With DFT-HSE06, we obtain for a Pd_Si center in 4H-silicon carbide (4H polytype, charge -1, spin 3/2, on the hexagonal site of Si, about C3v symmetry, nucleus: C with 3 Si at 1.84 Å and 1 Pd at 2.08 Å, 2.08 Å from the atom with the most spin, mean of 3 alike) a smallest-magnitude principal value of the ¹³C hyperfine tensor of 5.67 MHz, an intermediate-magnitude principal value of the ¹³C hyperfine tensor of 5.90 MHz, a largest-magnitude principal value of the ¹³C hyperfine tensor of 31.2 MHz and a part of the ¹³C hyperfine constant a_iso due to core-electron spin polarization of -11.4 MHz.